DFT results

formula & space group & case & functional & ⁶⁹Ga quadrupole coupling constant [MHz] & spin-up minus spin-down electron count in the atom's Voronoi cell [electrons] \\
\hline
wurtzite gallium mononitride & P6$_3$mc & Mg$_{Ga}$-Mn$_{Ga}$ pair, charge +1, spin 1, about Cs symmetry, nucleus: Ga with 4 N at 1.92 to 2.03 Å, 3.2 Å from the atom with the most spin, mean of 2 alike & r2SCAN on HSE06 geometries & 23.9 & 0.009 \\
beta-gallium sesquioxide & C2/m & Li$_{Ga}$-N$_{O}$ pair, charge +2, spin 1/2, on the Ga site with 4 O at a mean 1.84 Å and the O site with 3 Ga at a mean 1.87 Å, about C1 symmetry, nucleus: Ga with 3 O at 1.80 to 1.86 Å and 1 N at 2.06 Å, 2.06 Å from the atom with the most spin & DD-PBE0 on HSE06 geometries & 64.0 & 0.006 \\